{"compound": "MnCoBa₂O₆", "space_group": "Pmma", "method": "r²SCAN+U", "maximum local magnetic moment [μB]": 2.52, "μ_0M_s [T]": 0.00, "magnetic energy difference ΔE = E_other − EFM (lowest-energy other order) [meV per magnetic atom]": -61}
{"compound": "AgCrF5", "space_group": "C2/c", "method": "r2SCAN", "maximum local magnetic moment [μB]": 2.40, "μ_0M_s [T]": 0.50}